Computed values

Q: What does r²SCAN give for orthorhombic N3 Ta1 Th1 (Imma)?
A: The net spin moment is 0.0 μB per atom.

Q: What does r²SCAN give for rhombohedral F9 Hg6 P1 Te4 (R3)?
A: The net spin moment is 0.0 μB per atom.

Q: What does r²SCAN give for SmAl3(BO3)4 (R32) (remark: 4f moments left out)?
A: The net spin moment is 0.0 μB per atom.

Q: What does rev-vdW-DF2 give for orthorhombic Cl1 I1 Sn1 (Pca2$_1$)?
A: The net spin moment is 0.0 μB per atom.

Q: What does r²SCAN give for hexagonal B1 O3 Rh1 (P6$_3$/m)?
A: The net spin moment is 0.0 μB per atom.

Q: What does r²SCAN give for Sn3Si (F-43m)?
A: The net spin moment is 0.0 μB per atom.

Q: What does r²SCAN give for K2Al2Sb2O7 (R-3m)?
A: The net spin moment is 0.0 μB per atom.

Task: estimate the r²SCAN result for orthorhombic Cu1 P4 Pd3 Tb2 (C222) (remark: 4f moments left out).
Answer: net spin moment 0.0 μB per atom

Q: What does r²SCAN give for orthorhombic Co2 Ge4 Th1 Zr1 (Immm)?
A: The net spin moment is 0.0 μB per atom.

Q: What does r²SCAN give for BaAg2GeS4 (I-42m)?
A: The net spin moment is 0.0 μB per atom.

Task: estimate the GGA-PBEsol result for orthorhombic Rh1 Sn1 Sr1 (Pnma).
Answer: net spin moment 0.0 μB per atom

Task: estimate the r²SCAN result for trigonal Cu1 Lu1 S2 (P3m1).
Answer: net spin moment 0.0 μB per atom